[MACE-MPA-0 (machine-learned potential)] Ca5MgGa2 in Fmmm, neutral Ga vacancy, 32-atom cell, from the pure elements: defect formation energy = 1.3 eV
[HSE06] HfTaV2Ge2 in P4mm, neutral hafnium-on-vanadium antisite defect, 24-atom cell, from the pure elements (remark: doubtful: it includes the strain energy of another functional's geometry): defect formation energy = 0.8 eV